orthorhombic RbMgSbO₄·6H₂O in Pmn2₁ was studied in r2SCAN, static, by perturbation theory, where its maximum static SHG coefficient for parallel polarizations equals 0.50 pm/V and its powder-averaged static SHG coefficient equals 0.355 pm/V.
Within r2SCAN, static, by perturbation theory, Mg2ZnSe2S in Cmc21 is found to have a maximum static SHG coefficient for parallel polarizations of 4.27 pm/V and a powder-averaged static SHG coefficient of 2.36 pm/V.
Within r2SCAN, static, by perturbation theory, hexagonal Al(IO₃)₃ in P6₃ is found to have a maximum static SHG coefficient for parallel polarizations of 12.16 pm/V and a powder-averaged static SHG coefficient of 10.171 pm/V.
Within r2SCAN, static, by perturbation theory, trigonal KAgGeF₆ in P312 is found to have a maximum static SHG coefficient for parallel polarizations of 0.15 pm/V and a powder-averaged static SHG coefficient of 0.1002 pm/V.
Ga(IO3)3 in P63 was studied in r2SCAN, static, by perturbation theory, where its maximum static SHG coefficient for parallel polarizations equals 12.37 pm/V and its powder-averaged static SHG coefficient equals 10.323 pm/V.
tetragonal ZnIn₂Te₄ in I4̄ was studied in r2SCAN, static, by perturbation theory, where its maximum static SHG coefficient for parallel polarizations equals 111.33 pm/V and its powder-averaged static SHG coefficient equals 81.49 pm/V.
Within r2SCAN, static, by perturbation theory, orthorhombic CaB₂C₆ in Fmm2 is found to have a maximum static SHG coefficient for parallel polarizations of 556.54 pm/V and a powder-averaged static SHG coefficient of 360.02 pm/V.
Within r2SCAN, static, by perturbation theory, rhombohedral Lu₂(CN₂)₃ in R32 is found to have a maximum static SHG coefficient for parallel polarizations of 3.60 pm/V and a powder-averaged static SHG coefficient of 2.481 pm/V.
Within r2SCAN, static, by perturbation theory, RbZnBr3 in Cmc21 is found to have a maximum static SHG coefficient for parallel polarizations of 2.99 pm/V and a powder-averaged static SHG coefficient of 1.21 pm/V.
tetragonal NaZn(OH)₃ in P4₂bc was studied in r2SCAN, static, by perturbation theory, where its maximum static SHG coefficient for parallel polarizations equals 2.54 pm/V and its powder-averaged static SHG coefficient equals 1.04 pm/V.
Within r2SCAN, static, by perturbation theory, tetragonal BeSO₄·4H₂O in I4̄c2 is found to have a maximum static SHG coefficient for parallel polarizations of 0.26 pm/V and a powder-averaged static SHG coefficient of 0.19 pm/V.
Within r2SCAN, static, by perturbation theory, monoclinic P₄S₅ in P2₁ is found to have a maximum static SHG coefficient for parallel polarizations of 17.97 pm/V and a powder-averaged static SHG coefficient of 11.40 pm/V.